First-principles data

compound  symmetry  functional  result
tetragonal MgP2  I4122, tetragonal  LDA  c13 38.07 GPa; c33 107.4 GPa; c44 30.50 GPa; νH 0.310
tetragonal TaPdZn2  P4/mmm, tetragonal  PBEsol  c13 160.3 GPa; c33 168.4 GPa; c44 114.3 GPa; Drude ħω_p (rms average over x, y and z) 5.362 eV; bare in-plane plasma frequency ωp,ab 5.462 eV; ħω_p,c 5.157 eV
rhombohedral SnHfO3  R3m, rhombohedral  BLYP  c13 59.13 GPa; c33 155.6 GPa; c44 34.14 GPa; νH 0.308; polycrystalline P-wave velocity 4.829 km/s; isotropic aggregate VS 2.542 km/s
tetragonal Pd2RhAl  P4/mmm, tetragonal  HSE06  c13 168.4 GPa; c33 257.0 GPa; c44 91.07 GPa; νH 0.354; polycrystalline P-wave velocity 5.304 km/s; isotropic aggregate VS 2.521 km/s
tetragonal Y2PdGa  P4/mmm, tetragonal  PBEsol  c13 68.92 GPa; c33 103.1 GPa; c44 39.28 GPa; Drude ħω_p (rms average over x, y and z) 3.736 eV; bare in-plane plasma frequency ωp,ab 3.779 eV; ħω_p,c 3.649 eV
ScZr2Si  I-4m2  PBEsol  c13 67.32 GPa; c33 142.4 GPa; c44 57.40 GPa; Drude ħω_p (rms average over x, y and z) 3.379 eV; bare in-plane plasma frequency ωp,ab 3.686 eV; ħω_p,c 2.661 eV
trigonal HfZr2S5Se  P3m1, trigonal  rVV10  c13 11.20 GPa; c33 42.72 GPa; c44 9.94 GPa; νH 0.240
tetragonal ZnFe7N2  I4/mmm, tetragonal  PBEsol  c13 135.6 GPa; c33 275.5 GPa; c44 51.30 GPa; maximum atom-resolved spin moment 2.838 μB; νH 0.338; polycrystalline P-wave velocity 6.088 km/s
rhombohedral CdZnSn2O6  R3, rhombohedral  PBEsol  c13 91.19 GPa; c33 179.2 GPa; c44 26.28 GPa; νH 0.364; polycrystalline P-wave velocity 5.433 km/s; isotropic aggregate VS 2.510 km/s
tetragonal Sc2RhSn  P4/mmm, tetragonal  PBEsol  c13 85.67 GPa; c33 131.3 GPa; c44 36.22 GPa; Drude ħω_p (rms average over x, y and z) 4.006 eV; bare in-plane plasma frequency ωp,ab 3.819 eV; ħω_p,c 4.356 eV
tetragonal Hf2WNi  P4/mmm, tetragonal  PBEsol  c13 126.1 GPa; c33 238.2 GPa; c44 65.66 GPa; νH 0.344; polycrystalline P-wave velocity 4.113 km/s; isotropic aggregate VS 2.005 km/s
trigonal HfZrTiS6  P312, trigonal  rVV10  c13 11.50 GPa; c33 44.65 GPa; c44 10.44 GPa; νH 0.240
rhombohedral CaLuS2  R-3m, rhombohedral  PBEsol  c13 57.72 GPa; c33 135.5 GPa; c44 74.05 GPa; Drude ħω_p (rms average over x, y and z) 5.049 eV; bare in-plane plasma frequency ωp,ab 5.359 eV; ħω_p,c 4.363 eV
tetragonal Fe4Ga3  I4/mmm, tetragonal  PBEsol  c13 129.1 GPa; c33 197.6 GPa; c44 96.03 GPa; maximum atom-resolved spin moment 2.312 μB; νH 0.325; polycrystalline P-wave velocity 5.300 km/s
Mg2GaSn  I4/mmm  PBEsol  c13 39.21 GPa; c33 85.50 GPa; c44 14.10 GPa; Drude ħω_p (rms average over x, y and z) 9.346 eV; bare in-plane plasma frequency ωp,ab 9.798 eV; ħω_p,c 8.370 eV
rhombohedral Ag3TaS3Se  R3m, rhombohedral  PBEsol  c13 21.84 GPa; c33 37.55 GPa; c44 19.12 GPa; νH 0.293; polycrystalline P-wave velocity 2.968 km/s; isotropic aggregate VS 1.607 km/s
tetragonal Ba2SeH2  I4/mmm, tetragonal  PBEsol  c13 22.39 GPa; c33 61.41 GPa; c44 15.00 GPa; νH 0.289; polycrystalline P-wave velocity 3.500 km/s; isotropic aggregate VS 1.908 km/s
rhombohedral BaS2O6  R3, rhombohedral  HSE06+D3(BJ)  c13 -1.85 GPa; c33 11.65 GPa; c44 3.74 GPa; νH 0.291
tetragonal Zr2AgCd  P4/mmm, tetragonal  PBEsol  c13 93.84 GPa; c33 159.2 GPa; c44 73.40 GPa; νH 0.347
CuAl3As2Te2  P-4m2  PBEsol  c13 50.72 GPa; c33 91.55 GPa; c44 39.88 GPa; νH 0.294; polycrystalline P-wave velocity 4.805 km/s; isotropic aggregate VS 2.598 km/s
TiSi3C4  P-4m2  PBEsol  c13 138.8 GPa; c33 343.8 GPa; c44 74.70 GPa; νH 0.300; polycrystalline P-wave velocity 9.855 km/s; isotropic aggregate VS 5.264 km/s
rhombohedral LaPdCuZn  R3m, rhombohedral  HISS  c13 47.00 GPa; c33 109.5 GPa; c44 21.14 GPa; νH 0.330; polycrystalline P-wave velocity 3.853 km/s; isotropic aggregate VS 1.939 km/s
tetragonal Sc2HfGa  P4/mmm, tetragonal  HSE06  c13 71.07 GPa; c33 106.3 GPa; c44 91.93 GPa; νH 0.235; polycrystalline P-wave velocity 4.825 km/s; isotropic aggregate VS 2.838 km/s
D022 WNi3  -  PBEsol  c13 215.2 GPa; c33 391.5 GPa; c44 160.2 GPa; Drude ħω_p (rms average over x, y and z) 4.254 eV; bare in-plane plasma frequency ωp,ab 4.873 eV; mean ρ0 × λ over crystal directions 9.629 10⁻¹⁶ Ω m²
tetragonal Ba2IrH5  I4mm, tetragonal  SOGGA  c13 25.70 GPa; c33 73.81 GPa; c44 15.38 GPa; νH 0.299; polycrystalline P-wave velocity 3.180 km/s; isotropic aggregate VS 1.703 km/s
rhombohedral Zr2Pt2GeSn  R3m, rhombohedral  PBEsol  c13 101.1 GPa; c33 256.4 GPa; c44 60.70 GPa; νH 0.310; polycrystalline P-wave velocity 4.798 km/s; isotropic aggregate VS 2.515 km/s
tetragonal Zr2AgGa  P4/mmm, tetragonal  SOGGA  c13 104.0 GPa; c33 178.8 GPa; c44 85.19 GPa; νH 0.327; polycrystalline P-wave velocity 4.756 km/s; isotropic aggregate VS 2.410 km/s
rhombohedral Cd3Zn4Se7  R3, rhombohedral  PBEsol  c13 38.56 GPa; c33 100.6 GPa; c44 19.11 GPa; νH 0.334; polycrystalline P-wave velocity 3.987 km/s; isotropic aggregate VS 1.990 km/s
trigonal HfSn2S4Se2  P-3m1, trigonal  rVV10  c13 14.02 GPa; c33 35.75 GPa; c44 8.86 GPa; νH 0.259
rhombohedral Rb4MgP2  R-3m, rhombohedral  HSE06  c13 6.82 GPa; c33 34.62 GPa; c44 4.50 GPa; νH 0.302; polycrystalline P-wave velocity 3.089 km/s; isotropic aggregate VS 1.646 km/s
ScAl4Sb5  I-4  PBEsol  c13 43.53 GPa; c33 69.93 GPa; c44 19.90 GPa; νH 0.355; polycrystalline P-wave velocity 4.179 km/s; isotropic aggregate VS 1.982 km/s
tetragonal VZn2Al  P4/mmm, tetragonal  PBEsol  c13 85.46 GPa; c33 227.3 GPa; c44 102.8 GPa; νH 0.229; polycrystalline P-wave velocity 6.267 km/s; isotropic aggregate VS 3.714 km/s